DFT results

According to HSE, Si on Hf's site near the interface of HfO2/SiO2 on Si(001) (4.5 Å inside the amorphous HfO2 layer from interface 3 (second SiO2/HfO2 boundary), 7 O neighbours bonded) (remark: one site in one model; shallow levels aren't counted; includes a wider rearrangement of the stack) has a stable charge across the gap of Si of 0.00 e.